In the lab, CaSe (Fm-3m) shows a band gap of 3.85 eV (NaCl structure, 2 K, indirect, X-Gamma). At the DFT (LDA) level, rock-salt CaSe (Fm-3m) shows a calculated bandgap of 1.7 eV. At the DFT (LDA) level, WC-type niobium(III) nitride (+1% uniaxial strain along [0001]) shows a lowest optical phonon frequency at Γ (imaginary shown as negative) of 527.1 cm-1. At the revPBE level, cubic Laves phase SrPd2 (Fd-3m) shows a N(E) within ~0.2 eV of EF of 0.448 states/eV per atom. According to DFT-PBE, Ge1 O4 Sn1 (P21/c) (+3% biaxial strain in the (001) plane) has a directionally averaged hole effective mass (harmonic mean) of 1.817 m_e and a ⟨σ∥⟩ (tension positive) of 7.316 GPa.